Crystal, Space group, System, Theory, Remark, Result
β-Ga2O3, C2/m, "Be on Ga's site, on the Ga site with 4 O neighbours at a mean 1.84 Å, net spin 1 μB at charge 0 and 0 μB at charge -1", DD-r2SCAN, "the carrier changes its orbital on the way; the host also self-traps holes; from an extrapolated curve; such barriers missed their lab check, and real ones can be far lower", "classical hole-capture energy barrier from the crossing of the configuration-coordinate curves, initial charge -1 0.03 eV"
baddeleyite-type hafnium dioxide, -, "Ti_Hf-V_O pair, at the O site with 3 Hf neighbors (average distance 2.08 Å), spin moment 0 μB in the +2 charge state and 1 μB in the +1 charge state", HSE06 hybrid DFT, "such barriers missed their lab check, and real ones can be far lower", "electron capture barrier Eb (classical, CCD, initial charge state q = +2) 0.67 eV; Marcus-theory energy barrier to electron capture, initial charge +2 0.61 eV"
alpha-quartz silicon dioxide, P3₂21, "N_O-Hᵢ pair, net magnetization 1 μB (q = -1), 0 μB (q = -2), metastable geometry for q = -2", DD-r2SCAN, "one charge is never the lowest (negative U); the pair isn't bound at some charges; one vibration describes it poorly; such barriers missed their lab check, and real ones can be far lower", "electron capture barrier Eb (classical, CCD, initial charge state q = -1) 0.52 eV"
beta-silicon nitride, -, "Mg_Si-Si_N pair, on N bonded to 3 Si at 1.73 Å on average, magnetization 1 μB per cell at charge 0 and 0 μB per cell at charge -1, not the lowest-energy form at charge -1", DD-r2SCAN, "such barriers missed their lab check, and real ones can be far lower", "electron capture barrier Eb (classical, CCD, initial charge state q = 0) 0.78 eV; Marcus-theory energy barrier to electron capture, initial charge 0 0.63 eV"
4H-SiC, P63mc, "Si on C's site next to interstitial H, on the hexagonal site of C, net spin 0 μB at charge +1 and 1 μB at charge 0, in a metastable form at charge +1", DD-r2SCAN, "one charge is never the lowest (negative U); one vibration describes it poorly; from an extrapolated curve; such barriers missed their lab check, and real ones can be far lower", "electron capture barrier Eb (classical, CCD, initial charge state q = +1) 0.01 eV; Marcus-theory energy barrier to electron capture, initial charge +1 0.00 eV; Marcus hole-capture barrier, q = 0 0.15 eV"
anatase titania, -, "Bi_Ti defect, total magnetization (μB): 1 for q = 0, 0 for q = -1", HISS, "one charge is never the lowest (negative U); the host also self-traps holes; such barriers missed their lab check, and real ones can be far lower", "classical hole-capture energy barrier from the crossing of the configuration-coordinate curves, initial charge -1 1.07 eV; Marcus hole-capture barrier, q = -1 0.85 eV"